First-principles data

We ran BEEF-vdW on the (112̄0) surface plane of hexagonal Sc₂InSe in P6₃/mmc (9.1 Å film) (remark: doubtful: it includes the strain energy of another functional's geometry) and found that its surface energy γ is 0.96 J/m².
When the (010) surface plane of monoclinic RhPt₂Ge₄ in C2/m (5.0 Å film) is calculated with PBEsol, the surface energy γ is 1.38 J/m².
When the (100) surface plane of tetragonal CaBi₂F₈ in I4/mmm (8.4 Å film) is calculated with HSE06, the surface energy γ is 0.27 J/m².
We ran r2SCAN on the (100) surface of CaRhCoP2 in I-4m2 (5.8 Å film) (remark: doubtful: it includes the strain energy of another functional's geometry) and found that its surface energy γ is 1.35 J/m².
When the (100) surface plane of tetragonal Ti₃Ru₄Al in I4/mmm (8.6 Å film) is calculated with PBEsol, the surface energy γ is 2.82 J/m².
We ran PET-OMat-S (machine-learned potential) on the (010) surface plane of triclinic MnIr₂Ni₆ in P1̄ (8.5 Å film) (remark: not the ground state) and found that its surface energy γ is 2.49 J/m².
We ran r2SCAN on the (010) surface plane of orthorhombic Ti₂Pd₃ in Cmcm (7.0 Å film) and found that its surface energy γ is 1.66 J/m².
We ran rev-vdW-DF2 on the (010) surface plane of monoclinic LuBiO₄ in P2/c (10.8 Å film) (remark: doubtful: it includes the strain energy of another functional's geometry) and found that its surface energy γ is 1.36 J/m².